Computed values

According to r²SCAN+rVV10 shifted to the HSE06 gap, Cu3PdCl8 (space group C2/m) has a 589 nm index of refraction with vibration direction approximately normal to (100) of 1.78, a principal refractive index at 589 nm (axis inclined 3° to c) of 2.22 and a refractive index n_b at 589 nm of 2.49. According to r²SCAN+U+rVV10, NH4Ti(C2O4)2·2H2O (space group P6422) has a second-order elastic constant C11 of 70.3 GPa, a second-order elastic constant C12 of 40.6 GPa, a second-order elastic constant C13 of 42.0 GPa, a second-order elastic constant C33 of 54.0 GPa and a second-order elastic constant C44 of 13.7 GPa. At the r²SCAN+rVV10 level, Cs6PbSe4 (space group P63mc) shows a Cs 5p orbital occupancy per atom of 6.0, a DOS-weighted average of E − E_VBM over occupied Cs 5p states of -9.10 eV, a Pb 6s orbital occupancy per atom of 1.9, a DOS-weighted average of E − E_VBM over occupied Pb 6s states of -7.17 eV, a Pb 6p orbital occupancy per atom of 1.8 and a Se 4p orbital occupancy per atom of 5.2. At the r2SCAN level, Ca4In3Ge4 (space group C2/m) shows an unscreened Drude plasma energy of 2.76 eV, a minimum principal-axis bare plasma energy ħω_p,min of 2.37 eV, a lowest plasmon frequency of 12.81 eV, a fraction of incident sunlight absorbed by an opaque specimen of 46 %, a visible light transmittance of a 10 nm film of 20 % and a hyperbolic bandwidth of 0.00 eV. At the r²SCAN+rVV10 level, C28H24CoN4O10 (space group P-1) shows a calculated electronic band gap of 1.14 eV. According to r2SCAN, Sc5CuAu4 (space group P4/mmm) has a Sc-3d N(E_F) per eV per Sc atom of 0.74, a Cu-3d N(E_F) per eV per Cu atom of 0.11 and an Au-5d N(E_F) per eV per Au atom of 0.087. According to r2SCAN, CuAsS2 (space group R-3) has a density-of-states mass of conduction electrons of 4.6 mₑ, an effective conduction band density of states (300 K) of 2.5e+20 per cm³, a splitting between the lowest and second-lowest conduction bands of 0.36 eV, a hole effective mass of 1.3 mₑ, a hole DOS effective mass of 1.7 mₑ and an effective valence band density of states (300 K) of 5.5e+19 per cm³. According to r2SCAN, CaY2Ag2Al7 (space group R-3m) has a hyperbolic bandwidth of 0.00 eV and an average interband ε₂ between 800 and 2500 nm of 29.